Task: estimate the DFT-HSE06 result for Ag₂GeS₂Te (Imm2).
Answer: computed electronic band gap 1.05 eV

Task: estimate the DFT (LDA) result for Rb₂Ag₂HfSe₄ (C222) (remark: doubtful: it includes the strain energy of another functional's geometry).
Answer: ΔH_f -0.96 eV/atom

Task: estimate the DFT-r2SCAN result for Mg₂MnIBr₅ (Cm) (AFM stacking of FM (001) layers).
Answer: net spin moment 0.00 μB/atom

Task: estimate the vdW-DF3-opt1 result for BeHg₃S₄ (P4̄3m) (under biaxial strain of +1.2% in the (001) plane) (remark: doubtful: the gap is so narrow that the bands may be inverted).
Answer: hole conductivity effective mass (directional harmonic mean) 0.885 mₑ